Task: estimate the TPSS result for TiMoC in P3m1.
Answer: density of states within about 0.2 eV of the Fermi level 0.564 states/eV per atom and mean Fermi velocity 2.061 10⁵ m/s